We ran r2SCAN with semicore states on an O atom (bonded to 1 In and 3 Zn at 1.94 to 2.20 Å) (the lower in coupling of 2 such) in a-InGaZnO (In:Ga:Zn = 1:1:4) (defect-free quenched configuration #1) (remark: such values missed their lab check; a learned potential made the glass) and found that its ¹⁷O C_Q is -2.17 MHz.